compound & system & theory & remark & result \\
\hline
P-4m2 Si$_3$Ge with 12.5% P substitution on the Ge sublattice (1.5×10²¹ cm⁻³) & non-SOC calculation, ordered alloy host at its undoped r2SCAN lattice constants, periodic neutral impurity array & DFT-r2SCAN & not checked against measurements & Fermi level above the conduction band edge (undoped host with as many electrons in rigid bands) 0.539 eV; density of states at the Fermi level (undoped host with as many electrons in rigid bands) 7e+21 per eV per cm³ \\
amorphous In-Ga-Zn-O (In:Ga:Zn = 4:2:3) & In atom (bonded to 6 O at 2.14 to 2.32 Å), non-defective cell, melt-quench realization 1 & LAK on r2SCAN geometries & such values missed their lab check, which had only other elements; a learned potential made the glass & quadrupole coupling C_Q of ¹¹⁵In 182 MHz \\